Calculated properties

1. Zr3HfN (No. 221), point defect Va_Zr^0, calculated in a cell of 40 atoms: DFT-r2SCAN DOS within ~0.4 eV of EF 0.850 states/eV per atom
2. Zr2Si (No. 140), point defect Na_Si, 25% Na-doped: DFT (LDA) DOS within ~0.4 eV of EF 0.802 states/eV per atom